Simulation summary

| Compound | Symmetry | Case | Functional | Harmonic average of the effective mass of holes over crystal directions [m_0] |
|---|---|---|---|---|
| MgCd2HgTe4 | Cm | +2.4% uniaxial strain along [001] | PBE+D3(BJ) | 0.178 |